LiScRhPt in #216
functional: WC
heat of formation: -0.8 eV atom⁻¹

BaCuZn₂ in #160
functional: DFT-HSE06
average DOS within approximately ±0.2 eV of the Fermi level: 0.448 states/eV per atom
average Fermi velocity: 6.824 10⁵ m/s

Fe₄Pt₃Mn in #47
functional: DFT-PBEsol
bulk modulus B_0: 178 GPa

AgCd₂AlS₄ in #121
functional: DFT-PBEsol
electron band mass: 0.16 mₑ

Ag₂F₃ in #167, input structure in space group R3̄
functional: SCAN
average DOS within approximately ±0.2 eV of the Fermi level: 0.422 states/eV per atom
ΔE (vs. R3̄c phase): 0.00 meV atom⁻¹

Mg₂RhAl₃ in #166, external pressure of 15 GPa
functional: r2SCAN+SOC
cell volume per atom: 15 Å³ per atom

BaCdO₂ in #123
functional: HISS
remark: doubtful
computed lowest direct bandgap: 1.654 eV

C₄H₇BrINO₂ in #9
functional: LAK
remark: doubtful: it includes the strain energy of another functional's geometry
heat of formation: -0.4 eV atom⁻¹

PbSn₂HgSe₄ in #74, 46% unlike-species pairs, Imma ordering
functional: PET-OMat-S (machine-learned potential)
cell volume per atom: 28 Å³ per atom

ZrFeC2 in P4/nmm
functional: DFT-PBEsol
bulk modulus B_0: 271 GPa

SrMg2Cd2 in I4/mmm
functional: DFT-HSE06
average DOS within approximately ±0.2 eV of the Fermi level: 0.520 states/eV per atom
single-crystal elastic constant C11: 26.61 GPa
single-crystal elastic constant C12: 38.98 GPa
single-crystal elastic constant C13: 28.32 GPa
single-crystal elastic constant C33: 54.54 GPa
single-crystal elastic constant C44: 23.18 GPa

Te2Se in R3m, -1.2% biaxial strain in the (0001) plane
functional: rev-vdW-DF2
cell volume per atom: 30 Å³ per atom

Ta₄Nb₅ in #164
functional: SevenNet-0 (machine-learned potential)
single-crystal elastic constant C44: 18.69 GPa
polycrystalline Poisson's ratio ν (Hill average): 0.476
aggregate compressional wave velocity V_P: 4.058 km s⁻¹
aggregate shear-wave velocity V_S: 0.874 km s⁻¹
Debye temperature (elastic): 112.9 K

Sr5CaCd4 in P4/mmm, +2% biaxial strain in the (001) plane, other dimensions held
functional: DFT-r2SCAN
average DOS within approximately ±0.2 eV of the Fermi level: 0.825 states/eV per atom
strain-induced change in total energy: 4.003 meV atom⁻¹
mean in-plane stress σ_∥ (positive = tensile): 1.041 GPa

Cd₅BeSSe₅ in #156
functional: PET-MAD-S 1.6 (machine-learned potential)
heat of formation: -0.7 eV atom⁻¹

B2 RhMn
functional: DFT-PBEsol
Debye temperature (elastic): 436.5 K